Formula	Case	Method	Remark	ε_vert(+1→+2) − E_VBM(InP) [eV]	Relaxation energy after the vertical transition from charge +1 to +2 [eV]	Total mass-weighted displacement, +2/+1 [amu^½ Å]
near-interface P_In in an Al2O3/InP(001) stack with an In-terminated InP surface	3.0 Å from interface 1 toward the InP bulk, top cation-terminated (001) InP/Al2O3 boundary, bonds to 4 P	DFT-HSE06	one site in one model; a metastable level; includes a wider rearrangement of the stack; this method missed its lab check; includes rebonding	0.26	0.70	22.0